Calculated properties

Within rev-vdW-DF2, the surface reaction CH3CH2CH2* → CH3CH2CH* + H* over θ-CuAl2(101) (Al/Cu termination) (remark: this method missed its lab check) is found to have an Ea from the adsorbed reactant of 1.28 eV.
Within LAK on r2SCAN+rVV10 geometries, heavily Ge-doped γ-InSe (R3m), [Ge] = 3.4×10²⁰ cm⁻³ (2% of In sites) (bulk layered material, dopants in the neutral charge state, periodically repeated, on the site beside 3 Se and 1 In above the midplane of its layer (along z), pristine-host r2SCAN+rVV10 cell, 3m point symmetry, without SOC) (remark: not checked against measurements; another form is close in energy, and other methods may prefer it) is found to have a calculated majority-spin in-gap impurity band centroid above the valence band edge of 0.87 eV, a calculated energy of the in-gap impurity band bottom in the majority-spin channel with respect to the valence band edge of 0.71 eV, a calculated majority-spin in-gap impurity band maximum above the valence band edge of 0.90 eV, an occupancy of the majority-spin in-gap impurity band of 100 %, a Ge contribution to the majority-spin impurity band in the band gap of 22 % and a contribution from the neighbours of Ge to the impurity band in the band gap (majority spin) of 49 %.
the product complex for the gas-phase ligand-exchange reaction YCl3 + AlI3 → YCl2I + AlClI2 (singlet spin state) was studied in ωB97X-D3(BJ), where its d(Al–Cl) for the bond formed by the reaction equals 2.17 Å and its Al-Cl Mayer bond order (bond formed by the reaction) equals 0.93.
A Zn atom (bonded to 4 O; 3.93 Å from the defect) at interstitial H (charge -1; as H on metal; nearest metals Zn at 1.7 Å, In at 2.0 Å, Zn at 2.7 Å, In at 2.8 Å and Zn at 2.9 Å) in amorphous ternary oxide containing indium and zinc in a mole ratio of 1 to 2 was studied in r2SCAN (remark: such values missed their lab check; a learned potential made the glass; usually not the lowest form at this charge; includes a lasting rearrangement of the glass), where its C_Q (e²qQ/h) of ⁶⁷Zn equals 19.4 MHz and its quadrupolar asymmetry parameter ηQ equals 0.49.